First-principles data

compound  space group  method  result
cesium cerium uranium sulfide (CsCe2US8)  P-1  r2SCAN+rVV10  Cs 5p orbital occupancy per atom 6.0; occupied Cs 5p band centre relative to the VBM -7.57 eV; Ce 5d orbital occupancy per atom 2.1; Ce 4f orbital occupancy per atom 1.0; occupied Ce 4f band centre relative to the VBM -1.27 eV; U 6d orbital occupancy per atom 2.7
KTcBr3  C2/m  r2SCAN+rVV10  K 3p orbital occupancy per atom 6.0; occupied K 3p band centre relative to the VBM -13.97 eV; Tc 4d orbital occupancy per atom 5.9; occupied Tc 4d band centre relative to the VBM -3.06 eV; Br 4p orbital occupancy per atom 5.5; occupied Br 4p band centre relative to the VBM -3.74 eV
rubidium calcium neptunium oxide (Rb3CaNp2O9)  P3m1  r2SCAN+U  Rb 4p orbital occupancy per atom 5.9; occupied Rb 4p band centre relative to the VBM -8.74 eV; Np 6d orbital occupancy per atom 1.7; occupied Np 6d band centre relative to the VBM -2.98 eV; Np 5f orbital occupancy per atom 3.5; occupied Np 5f band centre relative to the VBM -1.71 eV
rubidium scandium protactinium selenide (Rb2Sc2PaSe6)  C2/m  r2SCAN+rVV10  Rb 4p orbital occupancy per atom 6.0; occupied Rb 4p band centre relative to the VBM -12.14 eV; Sc 3d orbital occupancy per atom 1.6; Pa 6d orbital occupancy per atom 2.4; Pa 5f orbital occupancy per atom 1.8; occupied Pa 5f band centre relative to the VBM -1.09 eV
scandium iron germanide (Sc3Fe2Ge7)  Cmmm  r2SCAN  Ge 4p orbital occupancy per atom 2.8; occupied Ge 4p band center relative to the Fermi level -3.67 eV
zirconium nitride (Zr2N)  P42/mnm  r2SCAN  Zr 4d orbital occupancy per atom 2.8; occupied Zr 4d band center relative to the Fermi level -2.09 eV; N 2p orbital occupancy per atom 4.1; occupied N 2p band center relative to the Fermi level -4.81 eV
C28H20Cl8N4O10  P-1  r2SCAN+rVV10  N 2p orbital occupancy per atom 1.8; occupied N 2p band centre relative to the VBM -8.31 eV; Cl 3p orbital occupancy per atom 5.0; occupied Cl 3p band centre relative to the VBM -3.60 eV
intermetallic MnPd2Au5  Pbam  r2SCAN  Mn 3d orbital occupancy per atom 5.4; occupied Mn 3d band center relative to the Fermi level -3.39 eV; Pd 4d orbital occupancy per atom 9.5; occupied Pd 4d band center relative to the Fermi level -2.37 eV; Au 5d orbital occupancy per atom 9.7; occupied Au 5d band center relative to the Fermi level -4.31 eV
barium strontium uranium oxide (Ba2SrUO6)  R-3  r2SCAN  Ba 5p orbital occupancy per atom 5.9; occupied Ba 5p band centre relative to the VBM -10.81 eV; U 6d orbital occupancy per atom 1.8; occupied U 6d band centre relative to the VBM -2.67 eV; U 5f orbital occupancy per atom 2.5; occupied U 5f band centre relative to the VBM -1.52 eV
Y2Rh3Ge  R-3m  r2SCAN  Y 4d orbital occupancy per atom 2.0; occupied Y 4d band center relative to the Fermi level -2.63 eV; Rh 4d orbital occupancy per atom 8.4; occupied Rh 4d band center relative to the Fermi level -2.58 eV; Ge 4s orbital occupancy per atom 1.3; occupied Ge 4s band center relative to the Fermi level -9.68 eV
yttrium rhodium germanide (Y3Rh4Ge4)  Immm  r2SCAN  Y 4d orbital occupancy per atom 2.1; occupied Y 4d band center relative to the Fermi level -2.60 eV; Rh 4d orbital occupancy per atom 8.4; occupied Rh 4d band center relative to the Fermi level -2.51 eV; Ge 4s orbital occupancy per atom 1.3; occupied Ge 4s band center relative to the Fermi level -9.10 eV
Ag3GeI2F6  C2/m  r2SCAN  Ag 4d orbital occupancy per atom 9.8; occupied Ag 4d band center relative to the Fermi level -2.46 eV; Ge 4s orbital occupancy per atom 0.5; occupied Ge 4s band center relative to the Fermi level -8.59 eV; Ge 4p orbital occupancy per atom 0.7; occupied Ge 4p band center relative to the Fermi level -5.83 eV
YInO3  R-3c  r2SCAN  Y 4d orbital occupancy per atom 1.2; occupied Y 4d band centre relative to the VBM -2.32 eV; In 5s orbital occupancy per atom 0.5; occupied In 5s band centre relative to the VBM -4.87 eV; In 5p orbital occupancy per atom 0.7; occupied In 5p band centre relative to the VBM -2.98 eV
Ti2SeS3  R-3m  r2SCAN+rVV10  Ti 3d orbital occupancy per atom 2.6; Se 4p orbital occupancy per atom 4.4; occupied Se 4p band center relative to the Fermi level -2.72 eV; S 3p orbital occupancy per atom 4.6; occupied S 3p band center relative to the Fermi level -3.13 eV
potassium copper zirconium fluoride (K2Cu3ZrF12)  C2  r2SCAN+U  F 2p orbital occupancy per atom 5.7; occupied F 2p band centre relative to the VBM -2.78 eV
niobium chromium ruthenium boride (Nb5CrRu10B4)  P4/m  r2SCAN  Nb 4d orbital occupancy per atom 4.0; occupied Nb 4d band center relative to the Fermi level -3.01 eV; Cr 3d orbital occupancy per atom 4.9; occupied Cr 3d band center relative to the Fermi level -2.22 eV; Ru 4d orbital occupancy per atom 7.2; occupied Ru 4d band center relative to the Fermi level -3.20 eV
LaIr2Ga5  Immm  r2SCAN  Ga 4s orbital occupancy per atom 1.1; occupied Ga 4s band center relative to the Fermi level -6.83 eV; Ga 4p orbital occupancy per atom 2.0; occupied Ga 4p band center relative to the Fermi level -3.78 eV
actinium palladium hydride (AcPd4H6)  P1  r2SCAN  Ac 6d orbital occupancy per atom 1.9; occupied Ac 6d band center relative to the Fermi level -3.56 eV; Ac 5f orbital occupancy per atom 0.4; occupied Ac 5f band center relative to the Fermi level -3.74 eV; Pd 4d orbital occupancy per atom 9.3; occupied Pd 4d band center relative to the Fermi level -3.10 eV
intermetallic Ca2In3Bi3  Pmmm  r2SCAN+rVV10  In 5s orbital occupancy per atom 1.5; occupied In 5s band center relative to the Fermi level -4.88 eV; In 5p orbital occupancy per atom 2.0; Bi 6s orbital occupancy per atom 1.8; occupied Bi 6s band center relative to the Fermi level -10.89 eV; Bi 6p orbital occupancy per atom 3.5
radium magnesium silicide (RaMgSi)  P4/nmm  r2SCAN  Si 3p orbital occupancy per atom 4.4; occupied Si 3p band center relative to the Fermi level -1.67 eV
silver lead tin bromide (Ag2PbSnBr6)  R-3  r2SCAN+rVV10  Ag 4d orbital occupancy per atom 9.9; occupied Ag 4d band centre relative to the VBM -2.59 eV; Pb 6s orbital occupancy per atom 2.0; occupied Pb 6s band centre relative to the VBM -7.29 eV; Pb 6p orbital occupancy per atom 1.4; Sn 5s orbital occupancy per atom 1.9
intermetallic NiIr2Ga3  P4/mmm  r2SCAN  Ga 4p orbital occupancy per atom 2.2; occupied Ga 4p band center relative to the Fermi level -5.24 eV
intermetallic WOs3  P63/mmc  r2SCAN  W 5d orbital occupancy per atom 4.9; occupied W 5d band center relative to the Fermi level -3.13 eV; Os 5d orbital occupancy per atom 6.9; occupied Os 5d band center relative to the Fermi level -3.35 eV
C20H13BrClN3O  P-1  r2SCAN+rVV10  C 2p orbital occupancy per atom 2.7; occupied C 2p band centre relative to the VBM -4.90 eV; H 1s orbital occupancy per atom 0.7; occupied H 1s band centre relative to the VBM -5.54 eV; O 2p orbital occupancy per atom 4.6; occupied O 2p band centre relative to the VBM -3.60 eV
Zr3Ru2Ga4  C2/m  r2SCAN  Ga 4p orbital occupancy per atom 2.3; occupied Ga 4p band center relative to the Fermi level -2.88 eV
thallium uranium selenide (Tl3USe4)  P2/c  r2SCAN+rVV10  Se 4p orbital occupancy per atom 4.3; occupied Se 4p band centre relative to the VBM -2.03 eV
sodium zirconium tin selenide (Na2ZrSn3Se6)  C2/m  r2SCAN+rVV10  Zr 4d orbital occupancy per atom 2.7; Sn 5s orbital occupancy per atom 1.9; occupied Sn 5s band centre relative to the VBM -6.16 eV; Sn 5p orbital occupancy per atom 1.7; Se 4p orbital occupancy per atom 4.7; occupied Se 4p band centre relative to the VBM -3.24 eV
intermetallic Ti5Rh3  Im-3m  r2SCAN  Ti 3d orbital occupancy per atom 2.9; occupied Ti 3d band center relative to the Fermi level -1.95 eV; Rh 4d orbital occupancy per atom 8.3; occupied Rh 4d band center relative to the Fermi level -3.52 eV
PtY4TeSe2  P2/m  r2SCAN+rVV10  Y 4d orbital occupancy per atom 2.1; occupied Y 4d band center relative to the Fermi level -3.07 eV; Pt 5d orbital occupancy per atom 8.9; occupied Pt 5d band center relative to the Fermi level -3.57 eV; Te 5s orbital occupancy per atom 1.6; occupied Te 5s band center relative to the Fermi level -12.65 eV
Zn4B6O12Te  I-43m  r2SCAN  Zn 3d orbital occupancy per atom 10; occupied Zn 3d band centre relative to the VBM -4.68 eV; B 2p orbital occupancy per atom 1.1; occupied B 2p band centre relative to the VBM -6.39 eV; O 2p orbital occupancy per atom 5.0; occupied O 2p band centre relative to the VBM -3.85 eV
thallium indium sulfide (TlInS2)  C2/c  r2SCAN+rVV10  Tl 6s orbital occupancy per atom 1.9; occupied Tl 6s band centre relative to the VBM -4.21 eV; Tl 6p orbital occupancy per atom 0.8; In 5s orbital occupancy per atom 0.9; occupied In 5s band centre relative to the VBM -6.40 eV; In 5p orbital occupancy per atom 1.5
intermetallic MgZrRhPd  F-43m  r2SCAN  Zr 4d orbital occupancy per atom 3.0; occupied Zr 4d band center relative to the Fermi level -2.88 eV; Rh 4d orbital occupancy per atom 8.5; occupied Rh 4d band center relative to the Fermi level -2.74 eV; Pd 4d orbital occupancy per atom 9.3; occupied Pd 4d band center relative to the Fermi level -3.87 eV